Calculated properties

crystal; symmetry; case; theory; remark; specific surface energy [J/m²]
ordered Ga0.75Al0.25P0.5As0.5(11-20) slab; No. 160; 9.8 Å film; DFT (LDA); doubtful: it includes the strain energy of another functional's geometry; 0.91
BaHg(110) slab; No. 221; 11.6 Å film; DFT-PBE; doubtful: it includes the strain energy of another functional's geometry; 0.40